- NbW (R-3m): LDA (VWN) mean density of states in a window of roughly ±0.2 eV centred on EF 1.191 states/eV per atom, Fermi-surface average of vF 4.871 10⁵ m/s
- La2Al2I (P63/mmc), on the lattice of La2Ru2I: DFT (PBE) calculated band-gap energy 0.00 eV
- hexagonal close-packed Re, +3% biaxial strain in (112̄0), no Poisson relaxation: PET-OMat-S (machine-learned potential) strain-induced change in total energy 62.71 meV per atom, average in-plane normal stress (+ tensile, − compressive) 20.23 GPa
- Li₂SiO₃ (Cmc2₁, no. 36): rigid-ion Morse (force field) VRH shear modulus G 40.41 GPa, Young's modulus (Voigt–Reuss–Hill average) 104.8 GPa